DFT results

With r²SCAN, we obtain for CoMg$_{14}$Sb (P$\bar{6}$m2) a density of states at the Fermi energy including spin-orbit interaction of 0.40 per eV per atom.
With r²SCAN, we obtain for YMgRhPt (F-43m) a density of states at the Fermi energy including spin-orbit interaction of 0.43 per eV per atom and a cohesive energy per atom with spin-orbit coupling (SOC) of 4.91 eV per atom.
With r²SCAN, we obtain for Au$_2$Th$_3$Si$_4$ (C2/m) a density of states at the Fermi energy including spin-orbit interaction of 0.27 per eV per atom.
With r²SCAN, we obtain for In$_3$Au$_2$Mg$_3$ (P$\bar{6}$2m) a density of states at the Fermi energy including spin-orbit interaction of 0.33 per eV per atom.